## tetragonal CuAlGeS4 [I-4, tetragonal], Cr_Cu
HSE06 hybrid DFT results
remark: further charges may be stable
transition level ε(+1/0) measured from the VBM: 1.46 eV
transition level ε(+1/0) measured down from the CBM: 1.51 eV
transition level ε(0/-1) measured from the VBM: 2.93 eV
transition level ε(0/-1) measured down from the CBM: 0.05 eV

## orthorhombic zirconium trisulfide [Cmcm, orthorhombic], (170) face, outermost layer S, subsurface S, S, Zr, S and Zr, from the bulk band edges
HSE06 hybrid DFT results
ionization potential: 6.41 eV

## triclinic BaRe2O8·H2O [P-1, triclinic], (001) face, outermost layer half a plane of H, subsurface half a plane of O, half a plane of H and 2 O and, on the other side, outermost layer half a plane of H, subsurface half a plane of O, half a plane of H and O
r2SCAN meta-GGA results
mean E_surf: 0.21 J/m2
average tensile surface stress (τ11 + τ22)/2: 0.2 N/m

## Zr2Cr4Si5 [Ibam], (101) surface, ending in Si over Zr and Si
r2SCAN meta-GGA results
workfunction: 4.06 eV

## hexagonal Tb3WO6(BO3) [P63, hexagonal], Ce_Tb
r2SCAN with HSE06 band edges results
remark: further charges may be stable; 4f levels left out
transition level ε(+1/0) measured from the VBM: 3.02 eV
transition level ε(+1/0) measured down from the CBM: 1.85 eV

## Tm3PbC [Pm-3m], neutral Pb vacancy, Pb-rich
r2SCAN meta-GGA results
energy of formation: 4.41 eV

## Ba2CoWO6 [Fm-3m], neutral O vacancy, O-rich
r2SCAN+U results
change in total magnetic moment: 0.0 μB

## anatase titania, diffusion of interstitial Sb, net charge +5
HSE06 hybrid DFT results
remark: In r2SCAN a form with the displaced host atom further from the guest, or the host further rearranged, lies up to 0.4 eV below the lowest compact form
barrier to long-range migration in three dimensions: 2.27 eV

## CoSn [P6/mmm], dilute Mn solute
r2SCAN meta-GGA results
remark: it replaces Co
solution energy at the solubility limit: 0.26 eV
volume change ΔV: 3.7 Å³ per solute atom
impurity magnetic moment: 3.2 μB

## alpha-quartz SiO2 [P3221], C on O's site next to C on O's site
HSE06 hybrid DFT results
remark: the host may rearrange around C_O–C_O(+2)
E_bind (p-type limit, EF = Ev, positive if bound): 1.00 eV

## LaB6 [Pm-3m], neutral La vacancy, La-rich
r2SCAN meta-GGA results
formation energy without structural relaxation: 4.20 eV

## 2H-cuprous aluminate [P63/mmc, hexagonal], Si_Al
r2SCAN with HSE06 band edges results
transition level ε(+1/0) measured from the VBM: 3.37 eV
transition level ε(+1/0) measured down from the CBM: 0.12 eV

## monoclinic chromium tetraphosphide [C2/c, monoclinic]
r2SCAN meta-GGA results
ΔEf: -0.32 eV/atom

## monoclinic Hf2TeS6 [C2/m, monoclinic], Te_Hf, at the defect's most favorable μ limit
r2SCAN+rVV10 with HSE06 band edges results
remark: further charges may be stable
formation energy E_f of the defect with charge +1 for a Fermi level at the top of the valence band: 0.31 eV
formation energy E_f of the defect with charge 0 for a Fermi level at the top of the valence band: 0.15 eV

## Hf2N2Se [P63/mmc], S on N's site
r2SCAN with HSE06 band edges results
transition level ε(+1/0) measured from the VBM: 1.46 eV
transition level ε(+1/0) measured down from the CBM: 0.01 eV

## KErO2 [R-3m], Co on Er's site
r2SCAN with HSE06 band edges results
remark: further charges may be stable; 4f levels left out
transition level ε(+3/+2) measured from the VBM: 0.08 eV
transition level ε(+3/+2) measured down from the CBM: 5.56 eV
transition level ε(+2/+1) measured from the VBM: 0.80 eV
transition level ε(+2/+1) measured down from the CBM: 4.83 eV
transition level ε(+1/0) measured from the VBM: 1.33 eV
transition level ε(+1/0) measured down from the CBM: 4.31 eV

## tetragonal ZnBeSi2N4 [I-4, tetragonal], H_i
HSE06 hybrid DFT results
transition level ε(+1/-1) measured from the VBM: 3.65 eV
transition level ε(+1/-1) measured down from the CBM: 1.13 eV

## monoclinic ZrO2 [P21/c], N on O's site next to Si on Zr's site
HSE06 hybrid DFT results
total spin moment for q = +3: 0 μB
total spin moment for q = +2: 1 μB
total spin moment for q = -1: 0 μB

## scheelite-type yttrium orthovanadate, Y_i, at the defect's most favorable μ limit
r2SCAN with HSE06 band edges results
remark: further charges may be stable
E_form (EF at midgap): 2.56 eV

## monoclinic SrGa2Si2O8 [P21/c, monoclinic], Li_Sr, at the defect's most favorable μ limit
r2SCAN with HSE06 band edges results
remark: further charges may be stable
E_form (EF at midgap): 1.39 eV

## orthorhombic LiZn(CO3)(OH) [Pmn21, orthorhombic], Mg_Li
r2SCAN with HSE06 band edges results
remark: further charges may be stable
number of singly occupied orbitals in the +1 charge state: 0.00
number of singly occupied orbitals in the 0 charge state: 1

## zinc-blende gallium(III) arsenide, nearest-neighbor S_As–Sn_Ga pair
r2SCAN meta-GGA results
transition level ε(+2/0) measured from the VBM: 0.65 eV

## Ni0.75Ge0.25O [Fm-3m], random alloy
r2SCAN+U results
remark: The cell didn't keep the structure that is given, since its atoms moved up to 1.4 Å from their sites and it was strained by 12%, so its values are those of a distorted form
ΔH_mix: -14.7 meV atom⁻¹
solid-solution interaction parameter W: -0.157 eV per shared site
ρ_calc: 5.99 g/cm³
excess volume relative to Vegard's law: 10.4 %

## monoclinic BaCuSi2P3 [P21/m, monoclinic], (010) face, outermost layer SiP, subsurface SiP, from the bulk band edges
r2SCAN meta-GGA results
EA: 4.47 eV

## tetragonal SrHfO3 [I4/mcm], Hf on Sr's site
r2SCAN with HSE06 band edges results
remark: The perfect crystal gains by a distortion that a defect or a carrier set off in another calculation, so it is probably unstable at 0 K, and these numbers are for the undistorted form
number of singly occupied orbitals in the +2 charge state: 0.00
number of singly occupied orbitals in the +1 charge state: 1
number of singly occupied orbitals in the 0 charge state: 2
number of singly occupied orbitals in the -1 charge state: 1
number of singly occupied orbitals in the -2 charge state: 0.00

## rhombohedral Y3ScO6 [R-3, rhombohedral], V_Sc, Wyckoff position 3b at (0, 0, 0.5), most favourable chemical potential limit for the defect
r2SCAN with HSE06 band edges results
formation energy E_f of the defect with charge +3 for a Fermi level at the top of the valence band: 4.63 eV
formation energy E_f of the defect with charge +2 for a Fermi level at the top of the valence band: 4.88 eV
formation energy E_f of the defect with charge +1 for a Fermi level at the top of the valence band: 5.65 eV
formation energy E_f of the defect with charge 0 for a Fermi level at the top of the valence band: 6.74 eV
formation energy E_f of the defect with charge -2 for a Fermi level at the top of the valence band: 9.57 eV
formation energy E_f of the defect with charge -3 for a Fermi level at the top of the valence band: 11.61 eV

## wurtzite GaN [P63mc], vacancy of Ga next to interstitial H
HSE06 hybrid DFT results
E_bind (V_Ga^0 + H_i^+1 ⇌ (V_Ga-H_i)^+1, positive if bound): 2.62 eV
E_bind (V_Ga^-1 + H_i^+1 ⇌ (V_Ga-H_i)^0, positive if bound): 3.37 eV
E_bind (V_Ga^-2 + H_i^+1 ⇌ (V_Ga-H_i)^-1, positive if bound): 3.91 eV
E_bind (V_Ga^-3 + H_i^+1 ⇌ (V_Ga-H_i)^-2, positive if bound): 4.39 eV

## α-bismuth tetratitanate, Ti_Bi
HSE06 hybrid DFT results
remark: further charges may be stable
transition level ε(+1/0) measured from the VBM: 2.90 eV
transition level ε(+1/0) measured down from the CBM: 0.70 eV

## monoclinic YSc3Se6 [P21/m, monoclinic], F_Se, Wyckoff 2e, x = 0.45, y = 0.25, z = 0.11
r2SCAN with HSE06 band edges results
transition level ε(+1/0) measured from the VBM: 1.14 eV
transition level ε(+1/0) measured down from the CBM: 0.03 eV

## monoclinic Sr5SeS4 [C2/m, monoclinic], H_i
HSE06 hybrid DFT results
transition level ε(+1/-1) measured from the VBM: 2.07 eV
transition level ε(+1/-1) measured down from the CBM: 1.22 eV

## polar orthorhombic hafnia [Pca21, orthorhombic], nearest-neighbor F_O–Sr_Hf pair
HSE06 hybrid DFT results
remark: the host may rearrange around F_O–Sr_Hf(+2); the host may rearrange around Sr_Hf(+2)
E_bind (Fermi level at the host's own trapped hole's level, positive if bound): 0.10 eV

## alpha-Al2O3 [R-3c], vacancy of Al next to interstitial H
PBE0 results
remark: the host may rearrange around v_Al–H_i(+2); the host may rearrange around v_Al(+1); v_Al can rearrange into a lower defect
E_bind (V_Al^+1 + H_i^+1 ⇌ (V_Al-H_i)^+2, positive if bound): 1.46 eV